Computed values

α-cristobalite SiO2(101) with 4.9 single silanols per nm², band of the O-H stretch of hydrogen-bonded OH bonded to Si (mixed with the O-H stretch of weakly hydrogen-bonded OH bonded to Hf and Si; the lower in wavenumber of 2 such; one mode per cell) at the reacting site after the step O-HfCl3* + HCOOH → O-HfCl2(O2CH)* + HCl (earlier: HfCl4 binds at O-H and loses Cl as HCl), 1.6 nm² cell by r2SCAN+rVV10 (remark: such values missed their lab check in r2SCAN+rVV10; the product may have lower forms; rough for a hydrogen-bonded group) → anharmonic wavenumber ν̃_anh (Morse approximation) 3400 cm^-1
amorphous Si3N4 with 4.3 NH2 and 4.3 NH per nm², band of the symmetric N-H stretch of weakly hydrogen-bonded NH2 bonded to Si (one mode per cell) at the reacting site after the step N-H* + SiMe3(NMe2) → N-SiMe3* + HNMe2, 1.2 nm² cell by r2SCAN+rVV10 (remark: such values missed their lab check in r2SCAN+rVV10; one small patch, and a learned potential made the glass; the product may have lower forms; rough for a hydrogen-bonded group) → anharmonic wavenumber ν̃_anh (Morse approximation) 3256 cm^-1